When the CsCl-type RuAl Σ75 (3 -4 0)/(2 -11 10) asymmetric grain boundary (θ = 52.2°) with O solute atoms (lowest arrangement found, 4.5 solute atoms per nm²) is calculated with PBEsol (remark: not checked against measurements; the solute changed the boundary's structure; a lower structure may exist), the mean energy change per solute atom on segregation from its lowest-energy site in bulk RuAl (negative if trapped) is -2.12 eV.